{"compound": "Sc2MnCo2Sn", "space_group": "P-3m1, trigonal", "method": "PBEsol+SOC", "total magnetic moment per atom [μB/atom]": 0.70}
{"compound": "D019 Fe3Ga", "space_group": "P6_3/mmc, hexagonal", "system": "-0.8% uniaxial strain along [0001]", "method": "r2SCAN+SOC", "total magnetic moment per atom [μB/atom]": 1.79}
{"compound": "Mn2PtGe", "space_group": "P4/mmm", "system": "-3.6% uniaxial strain along [100], other dimensions held", "method": "HSE12", "total magnetic moment per atom [μB/atom]": 2.16}
{"compound": "FeRh2In", "space_group": "P4/mmm, tetragonal", "system": "-3% uniaxial strain along [100]", "method": "DFT-PBEsol", "total magnetic moment per atom [μB/atom]": 1.06}
{"compound": "CuFe2IO6", "space_group": "R3, rhombohedral", "method": "DFT-PBEsol", "total magnetic moment per atom [μB/atom]": 0.00}
{"compound": "EuRhGa", "space_group": "P4/nmm, tetragonal", "method": "DFT-PBEsol", "total magnetic moment per atom [μB/atom]": 2.35}
{"compound": "SrRhCl6", "space_group": "R-3m, rhombohedral", "method": "AM05", "total magnetic moment per atom [μB/atom]": 0.12}
{"compound": "Pt2CoAl", "space_group": "P4/mmm", "method": "r2SCAN+rVV10", "total magnetic moment per atom [μB/atom]": 0.52}